Within r²SCAN+rVV10//rev-vdW-DF2, Cl transfer to the surface (SiHCl3* → SiHCl2* + Cl*) on the Si-terminated (112) slab of tetragonal WSi2 with a preadsorbed Br layer of 6.4 atoms nm⁻² (lateral cell area: 1.24 nm²) (remark: the same calculation in rev-vdW-DF2 missed its lab check on clean surfaces' barriers; the layer has a lower arrangement that the search missed; the barrier may be too high, as the path starts above the reactants' lowest state; the surface itself rearranges; the layer rearranges into a higher form than its reference, and a lower one may exist) is found to have a transition-state energy relative to the gas-phase reactant of 1.82 eV and a ΔΔE_TS (covered − clean, each vs. gas phase) of 1.61 eV.
Within r²SCAN+rVV10//rev-vdW-DF2, CH3OH* → CH2OH* + H* on Mo(110) already carrying 1.7 × 10¹⁴ C6H6/cm² (lateral cell area: 1.75 nm²) (remark: the same calculation in rev-vdW-DF2 missed its lab check on clean surfaces' barriers; any barrier to entering the layer is left out) is found to have a transition-state energy relative to the gas-phase reactant of -0.18 eV.